r²SCAN run on Ca₅InSi₂ (Fmmm), neutral vacant silicon site (Va_Si), 32-atom cell finished: density of states within about 0.4 eV of the Fermi energy = 0.500 states/eV per atom
DFT-LDA run on Cu₇Sn (Fm3̄m), bismuth atom occupying a tin lattice site (Bi_Sn), 1 in 4 finished: density of states within about 0.4 eV of the Fermi energy = 0.304 states/eV per atom
GGA-PBEsol run on Ni₁₁AsSi₄ (Amm2), close pair finished: density of states within about 0.4 eV of the Fermi energy = 0.663 states/eV per atom, E_int of the pair (< 0 for attraction) = 0.157 eV
HSE run on NbMo₈ (I4/mmm), neutral niobium on the molybdenum site (Nb_Mo) (next to 8 Mo), 27-atom cell finished: density of states within about 0.4 eV of the Fermi energy = 0.441 states/eV per atom
HSE03 run on Ti₂TaMn (P4/mmm), zirconium atom occupying a titanium lattice site (Zr_Ti), 1 in 16 finished: density of states within about 0.4 eV of the Fermi energy = 0.667 states/eV per atom
WC run on KLaFe₂O₆ (P4/mmm) finished: density of states within about 0.4 eV of the Fermi energy = 0.284 states/eV per atom, largest local spin magnetic moment μ_spin = 2.868 μ_B
N12 run on CrMnPd₆ (P4/mmm), cobalt atom occupying a chromium lattice site (Co_Cr), 1 in 4 finished: density of states within about 0.4 eV of the Fermi energy = 1.221 states/eV per atom, spin polarisation in the vicinity of the Fermi level = 15.76 %, net spin magnetic moment per cell = 29.72 μ_B, largest local spin magnetic moment μ_spin = 3.823 μ_B
AM05 run on Mg12PtIn3 (P4/mmm) finished: density of states within about 0.4 eV of the Fermi energy = 0.413 states/eV per atom